Computed values

crystal	system	method	remark	oxygen 1s core-level binding energy minus its mean value in the film without defects [eV]
non-crystalline InGaZnO$_4$	O atom (neighbours Ga at 1.87 Å (which has 4 O), Ga at 1.92 Å (5 O), In at 2.09 Å (5 O); 2.91 Å from the defect) at an O vacancy (charge 0; the missing O was bonded to 2 In and 1 Ga; nearest metals In at 1.4 Å, Ga at 1.7 Å, In at 2.2 Å, Ga at 3.7 Å and Ga at 3.7 Å)	HSE06 ΔSCF on r2SCAN geometries	not checked against measurements; a learned potential made the glass	0.08